Simulation summary

Task: estimate the HSE06 with spin–orbit coupling result for holes in Ag2Y2TeSe3 (Cm).
Answer: (PF/τ)_max (300 K) 3.6 ×10¹⁰ W/(m K² s), (PF/τ)_max (600 K) 15 ×10¹⁰ W/(m K² s) and (PF/τ)_max (900 K) 29 ×10¹⁰ W/(m K² s)

Q: What does DFT (r2SCAN) give for InSbS3 (Pnma)?
A: The electron-phonon contribution to the band gap temperature coefficient at 300 K (fixed lattice) is -0.64 meV/K, the constant-volume zero-point band-gap renormalisation is -135 meV and the phonon-induced band gap shift at 300 K (fixed lattice, including zero-point motion) is -271 meV.

Q: What does r2SCAN+rVV10 give for Th3Sb4 (I-43d)?
A: The average vibrational frequency of the thorium atoms is 89 cm⁻¹ and the average vibrational frequency of the antimony atoms is 118 cm⁻¹.

Q: What does r2SCAN+U give for ReCoSr2O6 (R-3)?
A: The D(E_F) with spin-orbit interaction is 0.15 per eV per atom.

Task: estimate the HSE06 with spin–orbit coupling result for holes in InOBr (Pmmn).
Answer: Seebeck coefficient at 300 K and a carrier concentration of 1e+18 cm⁻³ 578 uV/K, Seebeck coefficient at 300 K and a carrier concentration of 1e+19 cm⁻³ 382 uV/K, Seebeck coefficient at 300 K and a carrier concentration of 1e+20 cm⁻³ 201 uV/K and Seebeck coefficient at 300 K and a carrier concentration of 1e+21 cm⁻³ 85 uV/K

Q: What does r2SCAN with spin–orbit coupling give for electrons in C14H10CdN6S2 (P-1)?
A: The Seebeck coefficient at 600 K and a carrier concentration of 1e+18 cm⁻³ is -707 uV/K, the Seebeck coefficient at 600 K and a carrier concentration of 1e+19 cm⁻³ is -509 uV/K, the Seebeck coefficient at 600 K and a carrier concentration of 1e+20 cm⁻³ is -309 uV/K and the Seebeck coefficient at 600 K and a carrier concentration of 1e+21 cm⁻³ is -102 uV/K.

Q: What does DFT (r2SCAN) give for triclinic CaSi2O5?
A: The mean linear CTE at 300 K is 8.3 ppm/K, the mean α_L (300–1000 K) is 9.9 ppm/K, the full-QHA average linear expansion coefficient α at 300 K is 8.6 ppm/K, the average Gruneisen parameter at 300 K is 1.13, the thermal pressure coefficient at 300 K is 2.9 MPa/K and the zero-point lattice expansion ΔV/V is 0.87 % of volume.

Q: What does DFT (r2SCAN) give for L12 AgPt3 (Pm-3m)?
A: The Pt RMS displacement per axis at 0 K is 0.031 angstrom and the Ag RMS displacement per axis at 0 K is 0.034 angstrom.

Q: What does DFT (r2SCAN) give for Ga2ZnSiAs4 (I-42m)?
A: The highest polar LO phonon frequency is 392 cm⁻¹.

Task: estimate the hybrid DFT (HSE06) result for CrSbP2O8 (P2_1/m).
Answer: ε_inf 3.43, refractive index n 1.85, optical birefringence 0.115, below-bandgap Fresnel reflectance 0.089 and optical polarizability 16.2 Å³ per formula unit

Task: estimate the r2SCAN+U result for Sr4Fe4O11 (Cmmm) (at 300 K).
Answer: frequency at 50% cumulative lattice thermal conductivity 70 cm⁻¹ and frequency at 90% cumulative lattice thermal conductivity 313 cm⁻¹

Q: What does r2SCAN with spin–orbit coupling give for negative charge carriers (e⁻) in TeSeO (P2_1/m)?
A: The Seebeck coefficient at 300 K and a carrier concentration of 1e+18 cm⁻³ is -449 uV/K, the Seebeck coefficient at 300 K and a carrier concentration of 1e+19 cm⁻³ is -257 uV/K, the Seebeck coefficient at 300 K and a carrier concentration of 1e+20 cm⁻³ is -108 uV/K and the Seebeck coefficient at 300 K and a carrier concentration of 1e+21 cm⁻³ is -45 uV/K.